Simulation summary

NbS$_{8}$Sn$_{2}$Zr in Pm, No. 6; r²SCAN+D3(BJ); calculated energy gap: 0.00 eV
Mo$_{13}$TaW$_{2}$ in P4/mmm, No. 123; HSE06; calculated energy gap: 0.00 eV